Calculated properties

Task: estimate the DFT-r2SCAN result for an extra Cl atom in amorphous Ru37Ta37N26 (in one cell, at the most stable site, with nearby atoms N 2.64, Ta 2.64, Ta 2.66, Ta 2.69, N 2.77, Ta 2.82, N 2.88, N 2.89, N 2.90, Ta 2.92, Ta 3.36 Å away) (remark: a learned potential made the glass).
Answer: Bader charge of Cl -0.71 e, rough partial volume of Cl 4.4 Å³ and largest displacement of a host atom (one of N) 0.28 Å

Q: What does r²SCAN on r²SCAN+rVV10 geometries give for a Cl atom (bonded to Si, and to Si of the surface; Cl-Si 2.22 Å, Cl-surface Si 2.25 Å; one of 2 alike) of intact adsorbed SiHCl3 on adsorbate-free β-Si3N4(0001) (surface coverage 0.67 nm⁻²) (remark: the surface is metastable, as it has a lower form; at best metastable, as a reacted form is lower)?
A: The Bader charge of Cl (ground state) is -0.76 e, the Bader charge of Cl (with the core hole, counting its charge) is -0.06 e, the adsorbate's gain of Bader electrons with the core hole (which overstates the charge transfer) is 0.25 and the range of the initial-state Cl 2p3/2 shifts over the like atoms (highest less lowest) is 0.26 eV.

Q: What does r²SCAN on r²SCAN+rVV10 geometries give for a Cl atom (bonded to Ge of the surface) of reacted ClF3 (split into Cl (on Ge) and 3 × F (on Si)) on bare Si0.5Ge0.5(100) slab with surface dimers buckled in a p(2 × 2) pattern (surface coverage 0.82 nm⁻²) (remark: one random arrangement of the alloy; other products may be lower)?
A: The Bader charge of Cl (ground state) is -0.53 e, the Bader charge of Cl (with the core hole, counting its charge) is 0.10 e and the adsorbate's gain of Bader electrons with the core hole (which overstates the charge transfer) is 0.36.

Task: estimate the r²SCAN on r²SCAN+rVV10 geometries result for a Cl atom (bonded to 2 Zn of the surface) of reacted HCl (split into Cl (on Zn) and H (on O)) on clean (10-10) surface of wurtzite ZnO (surface coverage 0.75 nm⁻²) (remark: other products may be lower).
Answer: Bader charge of Cl (ground state) -0.62 e, Bader charge of Cl (with the core hole, counting its charge) 0.06 e and adsorbate's gain of Bader electrons with the core hole (which overstates the charge transfer) 0.31

Task: estimate the r²SCAN on r²SCAN+rVV10 geometries result for a Cl atom (bonded to 2 Ga of the surface) of reacted Cl2 (split into Cl (on O) and Cl (on Ga)) on adsorbate-free β-Ga2O3(010) (surface coverage 0.73 nm⁻²) (remark: the surface is metastable, as it has a lower form; other products may be lower).
Answer: Bader charge of Cl (ground state) -0.55 e, Bader charge of Cl (with the core hole, counting its charge) 0.10 e and adsorbate's gain of Bader electrons with the core hole (which overstates the charge transfer) 0.33

Q: What does r²SCAN on r²SCAN+rVV10 geometries give for a Cl atom (bonded to Hf; accepting an H bond from O; one of 2 alike) of intact adsorbed HfCl4 on hydroxylated α-Al2O3(1-102), with 4.1 terminal OH and 4.1 bridging OH per nm² (coverage 0.82 per nm²) (remark: a bond of the surface opens)?
A: The Bader charge of Cl (ground state) is -0.65 e, the Bader charge of Cl (with the core hole, counting its charge) is 0.07 e, the adsorbate's gain of Bader electrons with the core hole (which overstates the charge transfer) is 0.21 and the range of the initial-state Cl 2p3/2 shifts over the like atoms (highest less lowest) is 0.20 eV.

Task: estimate the r²SCAN on r²SCAN+rVV10 geometries result for a Cl atom (bonded to Ir of the surface; one of 3 alike) of reacted SnCl4 (split into ClSn (on Ir) and 3 × Cl (on Ir)) on (2×2) phase of fcc-site O on Ir(111) at 1/4 ML coverage (surface coverage 0.98 nm⁻²) (remark: other products may be lower).
Answer: Bader charge of Cl (ground state) -0.44 e, Bader charge of Cl (with the core hole, counting its charge) 0.03 e and adsorbate's gain of Bader electrons with the core hole (which overstates the charge transfer) 0.68

Task: estimate the r²SCAN on r²SCAN+rVV10 geometries result for a Cl atom (bonded to Si of the surface; one of 2 alike) of reacted NbCl5 (split into Cl3Nb (on Co and Si) and 2 × Cl (on Si)) on adsorbate-free CoSi2(111) cut to expose an intact Si-Co-Si sandwich layer (surface coverage 0.91 nm⁻²) (remark: other products may be lower).
Answer: Bader charge of Cl (ground state) -0.71 e, Bader charge of Cl (with the core hole, counting its charge) -0.06 e and adsorbate's gain of Bader electrons with the core hole (which overstates the charge transfer) 0.48